DFT results

When a film of Pt (111) on Ag (111), fit 2 is calculated with r2SCAN+rVV10, the work of separation W$_{sep}$ is 3.51 J/m², the shortest interatomic distance across the interface is 2.82 Å and the interfacial contact potential is 1.25 eV.